| Crystal | Space group | Case | Theory | Mean atomic volume [Å³/atom] |
|---|---|---|---|---|
| monoclinic HgZn4S3Se2 | Cm | +1% biaxial strain in the (0001) plane | WC | 22 |